Formula & Symmetry & Functional & Remark & Top optical phonon [cm-1] \\
\hline
InGaNAs & P3m1 & DFT-PBEsol & without LO-TO splitting & 539 \\
TiHfC2 & P4/mmm & MACE-MPA-0 (machine-learned potential) & without LO-TO splitting & 609 \\
SnAl2CdSb4 & Cm & DFT-PBEsol & without LO-TO splitting & 309 \\
CrMo3N4 & P-6m2 & SevenNet-l3i5 (machine-learned potential) & without LO-TO splitting & 607 \\
TaTiGe2 & Amm2 & PET-OMat-S (machine-learned potential) & doubtful; without LO-TO splitting & 309 \\
ZnMgCl4 & C2/m & PBE+D3(BJ) & without LO-TO splitting & 326 \\
Ni2Pd & P-3m1 & DFT-PBE & without LO-TO splitting & 255 \\
W6Ti & C2/m & EAM (force field) & without LO-TO splitting & 298 \\
MgZrRuGa & F-43m & DFT-PBEsol & without LO-TO splitting & 283 \\
BiSbSeTe2 & Pm & MACE-MPA-0+D3(BJ) (machine-learned potential) & without LO-TO splitting & 175 \\
Hg4MgS5 & I-4m2 & DFT-PBEsol & without LO-TO splitting & 344 \\
VNbC & P3m1 & PET-OMat-S (machine-learned potential) & without LO-TO splitting & 614 \\
IrTiO4 & Cmmm & MACE-MPA-0 (machine-learned potential) & without LO-TO splitting & 664 \\
Ti2PBr & P-6m2 & DFT-PBE & without LO-TO splitting & 371 \\
GeBi2Se2Te2 & R3m & DFT (LDA) & without LO-TO splitting & 191 \\
AuInSeTe & R3m & DFT-PBE & without LO-TO splitting & 154 \\
SnGe3Se2Te2 & Cm & PET-OMat-S (machine-learned potential) & without LO-TO splitting & 174 \\
Ga2In3AsSb4 & R3m & PET-OMat-S (machine-learned potential) & without LO-TO splitting & 228 \\
TaNbRu2 & P4/mmm & DFT-PBEsol & without LO-TO splitting & 205 \\
Pb3S2Se & P-3m1 & MACE-MPA-0 (machine-learned potential) & without LO-TO splitting & 258 \\
Zn2SrSi2 & Imm2 & DFT-PBEsol & without LO-TO splitting & 352 \\
CdMgCl4 & C2/m & SevenNet-l3i5+D3(BJ) (machine-learned potential) & without LO-TO splitting & 287 \\
Ga4Ru3 & C2/m & MACE-MPA-0 (machine-learned potential) & without LO-TO splitting & 242 \\
Al4GaSb5 & R3m & DFT-PBE & without LO-TO splitting & 317 \\